MnKSe₂ (space group No. 15) was studied in PBEsol, where its mean atomic volume equals 26.5 Å³/atom.
TiCoPtAl (space group Pmmm) (-1.6% biaxial strain in the (001) plane) was studied in PBE, where its unit-cell edge length a equals 3.315 Å, its lattice parameter b equals 3.967 Å, its lattice parameter c equals 4.224 Å, its calculated density equals 9.830 g/cm3, its mean NN distance equals 2.585 Å and its shortest center-to-vertex distance in the Ti coordination polyhedron equals 2.585 Å.
wurtzite AlSb was studied in GW (G₀W₀@PBE), where its computed E_gap equals 1.58 eV. Measurements on AlSb (cubic, F-43m) find a band gap of 1.62 eV (298 K).
cubic NiO (+0.75% isotropic strain within the (001) plane) was studied in LDA (remark: not the ground state; doubtful), where its strain energy equals -0.962 meV atom⁻¹ and its average in-plane stress (tensile positive) equals 2.682 GPa.
Si₂CGe (space group No. 6) (under uniaxial strain of +2.4% in the [001] direction) was studied in r2SCAN, where its average DOS within approximately ±0.2 eV of the Fermi level equals 0.094 states/eV per atom.
Within PBE, In₂Na₂GeS₆ (space group No. 9) (under uniaxial strain of +1.5% in the [100] direction) (remark: doubtful) is found to have a mh* (harmonic average over directions) of 1.340 m_e.
AlNaCs₂F₆ (space group No. 225) (lattice parameters set to Cs₂NaFeF₆ values) was studied in LDA, where its mean NN distance equals 2.124 Å and its average distance from the Al site to its 6 nearest neighbors equals 1.830 Å.
ordered Ta₀.₅Nb₀.₅O₂ (space group No. 47) was studied in rev-vdW-DF2, where its average DOS within approximately ±0.4 eV of the Fermi level equals 0.415 states/eV per atom.
Within PET-OMat-S (machine-learned potential), BiLiGe₂O₆ (space group No. 123) (at 12 GPa) (remark: without LO-TO splitting) is found to have a highest Γ-point phonon frequency of 913 1/cm.
Within PBE, Cd₆As₃Bi (space group No. 166) is found to have an average DOS within approximately ±0.2 eV of the Fermi level of 0.394 states/eV per atom.
In₃ScO₆ (space group No. 146) was studied in PBEsol (remark: doubtful: it includes the strain energy of another functional's geometry), where its E_f equals -2.13 eV per atom.
V₃NbS₈ (space group No. 12) was studied in PBEsol, where its E_f equals -0.88 eV per atom.
Within LDA, AlInCu₂O₄ (space group No. 12) (under uniaxial strain of -0.8% in the [010] direction) is found to have a longest O–X distance (X = first-shell neighbor) of 2.167 Å and an average Poisson strain of 0.174 %.
Zr₃Te₂S (space group No. 155) (+0.8% isotropic strain within the (0001) plane) was studied in PET-OMat-S (machine-learned potential), where its mean atomic volume equals 22.5 Å³/atom.
Within optB88-vdW, HgPbTe₂ (space group No. 166) (at 4 GPa) is found to have a computed E_gap of 0.00 eV.
Within r2SCAN, NbTaO₅ (space group No. 26) is found to have a mean atomic volume of 17.2 Å³/atom.
Within PBE+D3(BJ), ordered GaTe₀.₅S₀.₅ (space group No. 187) ((0001)-plane biaxial strain: +1.5%, cell clamped out of plane) is found to have a lowest zone-center optical phonon frequency (negative if imaginary) of 21.79 1/cm.
Al₃Ni₃TaTi (space group No. 160) was studied in PW91 (remark: doubtful: it includes the strain energy of another functional's geometry), where its E_f equals -0.41 eV per atom.
WTiC (space group No. 156) was studied in r2SCAN, where its mean atomic volume equals 12.5 Å³/atom.
TlAlCdTe₄ (space group No. 82) (lattice parameters set to CdAlInTe₄ values) was studied in LDA (remark: doubtful), where its effective mass of electrons equals 0.39 m_e.
Within GW (G₀W₀@PBE), CsCl (space group No. 225) (lattice parameters set to RbCl values) is found to have a computed E_gap of 7.69 eV. Experiment gives unstrained CsCl (Pm-3m) a band gap of 8.3 eV.
MoP (space group No. 194) was studied in r²SCAN+rVV10, where its average DOS within approximately ±0.2 eV of the Fermi level equals 0.405 states/eV per atom and its Fermi velocity averaged over the Fermi surface equals 6.289 10⁵ m/s.
Within PBE, NiMn (space group R-3m) is found to have a calculated density of 8.765 g/cm3, a mean NN distance of 2.458 Å, a unit-cell edge length a of 2.458 Å, a lattice parameter c of 12.34 Å and an average distance from the Mn site to its 12 nearest neighbors of 2.479 Å.
ZrMg₄N₄ (space group No. 215) was studied in optB88-vdW, where its effective mass of electrons equals 0.36 m_e.